DFT results

We ran DFT-r2SCAN on ordered Ba0.5Sr0.5Au2 [P6/mmm] and found that its volume per atom is 26.9 Å³ per atom.